{"formula": "Cs6Br3Cl2", "sg": "C2/m", "xc": "r²SCAN+rVV10 shifted to the HSE06 gap", "refractive index in the long-wavelength limit": 1.91, "high-frequency dielectric constant": 3.67, "real part of the complex refractive index at 589 nm": 1.24, "long-wavelength refractive-index anisotropy": 0.033, "refractive-index anisotropy at 589 nm": 0.134, "energy at which direct absorption first reaches 1 per micrometre [eV]": 0.86}
{"formula": "rhombohedral perovskite lanthanum aluminate", "case": "N_O-N_O pair", "xc": "HSE06", "(4+/3+) charge transition level above the VBM [eV]": 1.10, "(4+/3+) charge transition level below the CBM [eV]": 4.36, "(3+/2+) charge transition level above the VBM [eV]": 1.74, "(3+/2+) charge transition level below the CBM [eV]": 3.72, "(2+/1+) charge transition level above the VBM [eV]": 2.29, "(2+/1+) charge transition level below the CBM [eV]": 3.17}